## full-Heusler SnTiFe2(221) slab
r2SCAN+rVV10 results
surface energy σ: 2.20 J/m2

## AlInAg2O4(10-10) slab (P-3m1)
DFT-r2SCAN results
surface energy σ: 0.58 J/m2

## Pt3B (P2221), (010) surface
DFT-r2SCAN results
surface energy σ: 1.57 J/m2

## VSeS(11-23) slab (R3m)
DFT-r2SCAN results
surface energy σ: 0.27 J/m2

## CdB2O4 (P63), (10-11) surface
DFT-r2SCAN results
surface energy σ: 1.00 J/m2

## Pt5Ni2Co5(-121) slab (P-1)
DFT-r2SCAN results
surface energy σ: 1.84 J/m2

## CuBiSI2(0001) slab (P3m1)
r2SCAN+rVV10 results
remark: may be polar
surface energy σ: 0.15 J/m2

## GaIr2(001) slab (P2/m)
DFT-r2SCAN results
surface energy σ: 1.79 J/m2

## Sr3Pb2SnTe6 (C2/m), (001) surface
DFT-r2SCAN results
surface energy σ: 0.31 J/m2

## In3Zn3As4Te2(112) slab (P-4m2)
r2SCAN+rVV10 results
surface energy σ: 0.63 J/m2

## Zn2GeTe4(10-13) slab (P-3m1)
r2SCAN+rVV10 results
surface energy σ: 0.23 J/m2

## Bi4InMg5(0001) slab (P-3m1)
r2SCAN+rVV10 results
surface energy σ: 0.44 J/m2

## Be4Se3S(110) slab (P-43m)
DFT-r2SCAN results
surface energy σ: 0.58 J/m2

## NdCsTe2(0001) slab (R-3m)
DFT-r2SCAN results
surface energy σ: 0.34 J/m2

## In2AuPdRh(110) slab (Cmmm)
DFT-r2SCAN results
surface energy σ: 1.16 J/m2

## Rh2TiScSbTe(100) slab (P-4m2)
DFT-r2SCAN results
remark: may be polar
surface energy σ: 1.42 J/m2

## BiY2RbTe2(01-13) slab (P-3m1)
r2SCAN+rVV10 results
surface energy σ: 0.49 J/m2

## ZnBa2O3(101) slab (Imm2)
DFT-r2SCAN results
surface energy σ: 0.55 J/m2

## WMoOsB (Cmc21), (011) surface
DFT-r2SCAN results
surface energy σ: 3.27 J/m2

## Zr3Mg2N5(001) slab (C2/m)
DFT-r2SCAN results
surface energy σ: 1.65 J/m2

## BaSrMg4N4 (P-3m1), (01-12) surface
DFT-r2SCAN results
surface energy σ: 0.70 J/m2

## inverse perovskite Ba3SiO(120) slab
r2SCAN+rVV10 results
remark: perhaps lowered by a distortion
surface energy σ: 0.67 J/m2

## SnPbK2I2Cl4(012) slab (P21/c)
r2SCAN+rVV10 results
surface energy σ: 0.23 J/m2

## Ga3ZnMgAg2NaS8(10-1) slab (P2)
DFT-r2SCAN results
surface energy σ: 0.54 J/m2